Calculated properties

Calculations on the gas-phase dissociative electron attachment e⁻ + AlMe2(CH2tBu) → AlMe(CH2tBu)⁻ + CH3 with PBE0-D3(BJ)//ωB97X-D3(BJ) (remark: not checked against measurements) yield a minimum energy thermochemically required for the reaction at 0 K of 2.49 eV.
With r2SCAN+rVV10 + SOC, we obtain for C interstitial inside the layer of free-standing monolayer 1T-PtSe2 (remark: the same atoms are lower as another defect; such values missed their lab check) an ε(0/+) − Ev of 0.12 eV, a donor ionization energy (0/+) of 1.27 eV, a CTL (+1/0) w.r.t. vacuum of -5.63 eV, an acceptor ionization energy (−/0) of 1.19 eV, an Ec − ε(−/0) of 0.20 eV and a CTL (0/-1) w.r.t. vacuum of -4.56 eV.
With r2SCAN + T-matrix and Boltzmann transport, we obtain for a Ni substitutional on Si in 3C-SiC in F-43m (defect density 1e20 cm-3, -1 charge state, 3 unpaired spins, 300 K, BTE-RTA, electron-phonon scattering not included) (remark: this method missed its lab check on dopants that give free carriers; the defect's scattering is probably a little low; leaves out scattering by the defect's spin or reorientation; may not be converged in the phonon mesh) a cut-off frequency below which phonon modes account for 50% of the lattice heat conduction of 2.6 THz and a MFP below which phonons contribute 50% of the lattice thermal conductivity of 2100 nm.
With r2SCAN+rVV10, we obtain for H2S on fluorinated anatase TiO2(101) (5.2 terminal and 5.2 bridging F per nm²) (intact molecule, surface coverage 0.86 nm^-2) (remark: the gap nearly closes, so it's sensitive to the cell and method) a surface deformation energy of 0.01 eV, an adsorbate distortion energy of 0.00 eV, an interaction energy between the deformed adsorbate and the deformed surface of -0.25 eV, an adsorption energy contribution from nonlocal vdW correlation of -0.13 eV, a ΔZPE of adsorption of 0.04 eV and a highest harmonic vibrational frequency of the adsorbate of 2711 cm⁻¹.
Calculations on tetragonal (P42/nmc) Hf0.5Zr0.5O2 with Cd on 3.12% of the cation sites and compensating vacancies on 1.56% of the O sites (stress-free, one quasi-random Zr16Hf15CdO63 cell) with r2SCAN+rVV10 yield an effective coordination number of cadmium of 6.3, an average bond length of Cd of 2.297 angstrom, an effective coordination number of hafnium of 6.5, an average bond length of Hf of 2.134 angstrom, an effective coordination number of zirconium of 6.7 and an average bond length of Zr of 2.155 angstrom.
Calculations on interstitial Cu in rutile MgF2 in P42/mnm (in the growth that favours it most, with chemical potentials relative to the elements of 0 eV for Cu) with r2SCAN with HSE06 band edges (remark: a lower state may be missing; an unsure finite-size correction; not checked against measurements) yield a formation energy at the VBM for charge state +3 of -5.17 eV and a formation energy at the VBM for charge state +2 of -4.88 eV.
Calculations on gaseous ReOF2⁺ (triplet, cation of: difluorooxorhenium) with ωB97X-D3(BJ) (remark: a ground state's spin is unsure) yield a ZPVE of 0.202 eV.
With r2SCAN+rVV10, we obtain for CH3 on the bare iridium (111) surface (intact molecule, surface coverage 0.98 nm^-2) a net charge of the adsorbed species by Bader partitioning of -0.11 e, a work function shift upon adsorption of -0.20 eV and an adsorbate magnetic moment, Hirshfeld spin analysis, magnitude of 0.00 Bohr magnetons.
With HSE06-D3(BJ) on r2SCAN+rVV10 geometries, we obtain for a single O2 molecule on suspended graphene with a one-ring hexavacancy whose 6 edge carbons are substituted by oxygen (in its physisorption well on the way out) a net magnetic moment of 2 Bohr magnetons.
With HSE06 on r2SCAN+rVV10 geometries, we obtain for B1 MgO with 4 substitutional Be on the Mg sublattice per 16-formula-unit supercell (1 SQS cell, sp. gr. P1, (111) epi film fully strained on VN) (remark: not checked against measurements; for one orientation of the dopants) a calculated bandgap of 6.48 eV.
Calculations on an O atom (bonded to 2 In and 2 Zn; 3.37 Å from the defect) at interstitial H (charge -1; as H on metal; nearest metals In at 2.0 Å, In at 2.0 Å, Zn at 2.8 Å, In at 2.9 Å and In at 3.8 Å) in amorphous ternary oxide containing indium and zinc in a mole ratio of 1 to 1 with HSE06 on r2SCAN geometries (remark: such values missed their lab check; a learned potential made the glass; usually not the lowest form at this charge) yield an electric quadrupole coupling constant C_Q of the O-17 nucleus of -2.93 MHz.
With LAK on r2SCAN geometries, we obtain for a Ga atom (neighbours O at 1.81, 1.83 and 1.84 Å; H at 1.65 Å; nearest metal Zn at 2.91 Å; 1.65 Å from the defect) at an O vacancy holding one H (charge -1; as H on metal; the missing O was bonded to 1 In, 1 Ga and 2 Zn; nearest metals Zn at 2.0 Å, Ga at 2.0 Å, In at 2.1 Å, Zn at 2.3 Å and Zn at 3.4 Å) in amorphous mixed oxide of indium, gallium and zinc in the atomic proportions 1:1:2 (remark: such values missed their lab check; a learned potential made the glass; it may ionize in a larger cell; metals trap two of the electrons, and in HSE06 such forms are almost never as stable as charge +1; the sign means little, as η is near 1) a gallium-71 quadrupolar coupling C_Q of -13.0 MHz and an asymmetry parameter of the nuclear quadrupole interaction of 0.98.
Calculations on the Nb adatom on Si-terminated C40 NbSi2(10-10) (top atoms shifted to the lowest form found in the cut's own cell) with r2SCAN + transition-state theory with r2SCAN vibrations (remark: this method missed its lab check on pure metals' adatoms; its lowest form is Nb on Si's site plus Si adatom; a lower path may exist; may not be converged with the cell's size; uses lower magnetic states in which it wasn't relaxed) yield a log10 of the defect diffusivity along [010] in cm²/s at 300 °C of -16.6, a log10 [δ_sD_s (cm³/s)] along [010], 100 °C, stoichiometric compound of -52.8, a log10 [δ_sD_s (cm³/s)] along [010], 300 °C, stoichiometric compound of -37.6 and a log10 [δ_sD_s (cm³/s)] along [010], 400 °C, stoichiometric compound of -33.4.
Calculations on a Ga atom (bonded to 5 O at 1.85 to 2.30 Å) in amorphous mixed oxide of indium, gallium and zinc in the atomic proportions 4:1:1 (quenched structure 1, no defects) with LAK on r2SCAN geometries (remark: such values missed their lab check; a learned potential made the glass; the sign means little, as η is near 1) yield a gallium-71 quadrupolar coupling C_Q of -18.0 MHz.
With r²SCAN, we obtain for Cl at the Σ11 (113)[1-10] symmetric tilt grain boundary in fcc Cu (substituting on the most compressed Cu site, one solute atom per 0.85 nm²) (remark: this method missed its lab check) an energy change on moving the solute from a substitutional site in bulk Cu to the segregation site of 0.00 eV.
With one-shot HSE06 on r2SCAN+rVV10 orbitals and geometries, we obtain for a free-standing (101) slab of polar orthorhombic (Pca21) ZrO2 with 8 cation layers (polarization axis c, +3% applied biaxial strain, adsorbate-free) (remark: not checked against measurements; includes the effect of the field from its faces' net charge; it may have no barrier to the lower form; only metastable) a surface excess energy per unit area, averaged over both sides and referenced to the equally strained crystal of 1.507 J m-2 and a total energy minus that of the strain-free bulk P21/c structure of 589.0 meV per cation.